DFT results

Within r2SCAN, V6NiGe (space group Pm-3) is found to have a density of electronic states at ε_F of 1.00 per eV per atom.
Within r2SCAN, the Mn-Pd-Sn compound Mn2Pd8Sn (space group C2/m) is found to have a stiffness matrix element C11 of 244 GPa, a stiffness matrix element C12 of 133 GPa, a stiffness matrix element C13 of 104 GPa, a stiffness matrix element C22 of 204 GPa, a stiffness matrix element C23 of 135 GPa and a stiffness matrix element C33 of 247 GPa.